DFT results

crystal	space group	system	functional	remark	result
Pb3SnS3Se	R3m, #160	(11-20) surface plane, 6.3-Å-thick slab	PET-OMAD-S (machine-learned potential)	doubtful: the cell's symmetry or starting geometry may have kept it from a lower structure	surface energy per unit area 0.5 J m-2
AgCuAsO4	I-4	neutral Cu-on-Ag antisite, 28-atom cell, from the pure elements	MACE-MPA-0 (machine-learned potential)	-	formation energy -0.2 eV